DFT results

We ran r2SCAN+rVV10 on Sc2InO [P63/mmc, no. 194] (partner: Mg(0001)) and found that its work of adhesion to Mg(0001) by r2SCAN+rVV10 is 1.18 J/m².